First-principles data

Calculations on monoclinic Al4Ga2P5As (Cm) (+3% biaxial strain in the (001) plane, other dimensions held) with r²SCAN yield a CBM effective mass of 0.37 m_e.
With r2SCAN+D3(BJ), we obtain for orthorhombic CH3BrClF (Pnma) (remark: doubtful) a CBM effective mass of 2.49 m_e.